DFT results

transition-state theory on HSE06-D3(BJ)//r2SCAN+rVV10 with a ωB97M-V cluster correction gives the etch step (*O)2SiF2 + H(g) → (*O)SiHF2 + *O• (H• breaking the Si-O back bond, from the Si side; once the site has reacted with 1 HF) on hydroxylated α-cristobalite SiO₂(101) with 4.9 single silanols per nm² (1.63 nm² surface cell) (remark: r2SCAN+rVV10 missed its lab check on barriers; semilocal DFT tends to lower or remove radicals' barriers) a log10(rate/s⁻¹) per free site, from the gas at 1 Torr and 25 °C of -41.6, a log10(rate/s⁻¹) per free site, from the gas at 1 Torr and 250 °C of -21.5 and a log10(rate/s⁻¹) per free site, from the gas at 1 Torr and 600 °C of -10.9.
transition-state theory on rev-vdW-DF2//r2SCAN+rVV10 gives the etch step (*Si)GeI3 + H(g) → *Si• + GeHI3(g) (H• breaking the last Ge-Si back bond, from the Ge side) on Si(111), with one H on each top Si atom (1.15 nm² cell) (remark: r2SCAN+rVV10 missed its lab check on barriers; semilocal DFT tends to lower or remove radicals' barriers) a log10(rate/s⁻¹) per free site, from the gas at 1 Torr and 25 °C of 4.6, a log10(rate/s⁻¹) per free site, from the gas at 1 Torr and 250 °C of 4.9 and a log10(rate/s⁻¹) per free site, from the gas at 1 Torr and 600 °C of 5.1.